Computed values

Within DFT (r2SCAN), CuPt2RhO6 (Cmmm) (remark: without LO-TO splitting) is found to have a top zone-centre optical mode of 750 cm^-1.
Within DFT (r2SCAN), YSiF7 (P21) (remark: signs depend on the cell's orientation) is found to have a second-order NLO tensor element d22 of -0.35 pm/V, a second-order NLO tensor element d16 of 0.11 pm/V, a second-order NLO tensor element d14 of 0.10 pm/V and a second-order NLO tensor element d23 of 0.05 pm/V.